DFT results

near-interface V_O, SiO2 on the polar faces of Al0.25Ga0.75N, 2.6 Å inside a-SiO2, from interface 1, the metal face (0001) of Al0.25Ga0.75N against SiO2, at a 2-fold Si-coordinated site by r²SCAN (remark: one site in one model; a metastable level in HSE06; the same calculation in HSE06 missed its lab check) => ε(+2/+1) − E_VBM, Al0.25Ga0.75N 1.21 eV, ε(+1/0) − E_VBM, Al0.25Ga0.75N 0.41 eV
near-interfacial aluminum vacancy in the Al2O3/Al0.25Ga0.75N(0001) system, 6.0-Å depth in Al0.25Ga0.75N relative to interface 1, (0001) (Ga-polar) Al0.25Ga0.75N face adjoining Al2O3, bonded to 4 N atoms by HISS (remark: one site in one model; a metastable level in HSE06; the defect moves or rebonds away from this site; a broken-symmetry spin state; the same calculation in HSE06 missed its lab check) => ε(+2/+1) − E_VBM, Al0.25Ga0.75N 1.02 eV